Simulation summary

HfO₂, polar orthorhombic phase (Pca21), -3% biaxially strained (101) film, homogeneous polarization reversal along the T-phase path; r2SCAN+rVV10 (remark: the tetragonal structure is no minimum here, so the path may pass by others); mean anion–cation relative displacement 0.606 Å; effective charge per anion over the polarisation reversal path -1.97 e
polar orthorhombic (Pca21) HfO2 with Ca on 3.12% of the cation sites and compensating vacancies on 1.56% of the O sites, (111) film at +1% biaxial strain, one quasi-random Hf31CaO63 cell, uniform polarization reversal with the polar and spacer layers swapping roles; r2SCAN+rVV10; mean anion–cation relative displacement 0.530 Å; effective charge per anion over the polarisation reversal path -1.95 e
wurtzite Al0.75Sc0.25N with In on 8.33% of the cation sites, stress-free, one quasi-random Al32Sc12In4N48 cell, uniform polarization reversal through the layered hexagonal structure; r2SCAN+rVV10; mean anion–cation relative displacement 1.132 Å; effective charge per anion over the polarisation reversal path -2.99 e
cation-codoped polar orthorhombic HfO₂ containing Y (6.25% of cation sites) and Nb (6.25% of cation sites), σ = 0, Hf₂₈Y₂Nb₂O₆₄ SQS (one configuration), homogeneous P reversal through P4_2/nmc; r2SCAN+rVV10; mean anion–cation relative displacement 0.571 Å; effective charge per anion over the polarisation reversal path -1.96 e
polar orthorhombic (Pca21) ZrO2 with Gd on 6.25% of the cation sites and compensating vacancies on 1.56% of the O sites, (001) film at -1% biaxial strain, one quasi-random Zr30Gd2O63 cell, uniform polarization reversal with the polar and spacer layers swapping roles; r2SCAN+rVV10; mean anion–cation relative displacement 0.533 Å; effective charge per anion over the polarisation reversal path -2.03 e
wurtzite Al0.75Sc0.25N with In on 16.7% of the cation sites, stress-free, one quasi-random Al28Sc12In8N48 cell, uniform polarization reversal through the layered hexagonal structure; r2SCAN+rVV10; mean anion–cation relative displacement 1.164 Å; effective charge per anion over the polarisation reversal path -2.99 e
titanium-doped Hf₀.₅Zr₀.₅O₂ in the polar Pca2_1 phase, Ti on 6.25% of cation sites, film orientation (111), biaxial strain +1%, one Hf₁₅Zr₁₅Ti₂O₆₄ SQS, switching path: uniform, polar ↔ spacer layer swap; r2SCAN+rVV10; mean anion–cation relative displacement 0.531 Å; effective charge per anion over the polarisation reversal path -1.95 e
polar orthorhombic ZrO₂ (space group 29) with cation-site Mg at 3.12% and compensating O vacancies on 1.56% of the O sublattice, biaxially strained (+1%) (111) film, single Zr₃₁MgO₆₃ SQS, coherent polarization reversal through the tetragonal structure; r2SCAN+rVV10; mean anion–cation relative displacement 0.516 Å; effective charge per anion over the polarisation reversal path -1.97 e